According to HSE06, Na$_2$SrPaF$_8$ in I$\bar{4}$m2 has a theoretical smallest valence-to-conduction band separation at the same k-point of 3.24 eV.